DFT results

With r²SCAN, we obtain for CePt2Au3 (Imm2) (remark: the magnetic order is undecided) a magnetic moment of 0.00 μB/atom. Calculations on Ag2HgSiTeSe3 (Cm) with HSE06 yield a theoretical least direct gap of 0.86 eV. With r²SCAN, we obtain for Zr5ZnSb3 (P6_3/mcm) a bulk modulus of 122 GPa. With r²SCAN, for the best-conducting or the mean polarisation, we obtain for Ca2Al3Sn (R-3m) an energy of the lowest plasmon for the best-conducting or the mean polarisation of 13.15 eV. Calculations on In4SbTe3 (I4/mmm) with a calculation of the electrons' pair interaction (RPA screening on LDA's bands) yield a screened Coulomb repulsion μ of 0.16. Calculations on Li2Fe3F8 (P4332) with r²SCAN+U yield a formation energy of -2.69 eV/atom. With HSE06, we obtain for Sr2Hf7O16 (R-3) a theoretical least direct gap of 6.35 eV. With Boltzmann equation in r²SCAN+rVV10, we obtain for Sb2Te2S (R-3m) (remark: relaxed again to a volume 9% larger than its try's) a share of the lattice thermal conductivity that is tunnelling between modes at 300 K by the Boltzmann equation in r2SCAN of 13.00 %, a ratio of the best direction's lattice thermal conductivity to the worst's at 300 K by the Boltzmann equation in r2SCAN of 3.87, a lattice thermal conductivity in its worst direction at 300 K by the Boltzmann equation in r2SCAN of 0.54 W/(m K), a mean width of the phonons, as a share of their frequency, at 300 K by the Boltzmann equation in r2SCAN of 5.00 % and a mean lattice thermal conductivity at 300 K by the Boltzmann equation in r2SCAN of 1.58 W/(m K).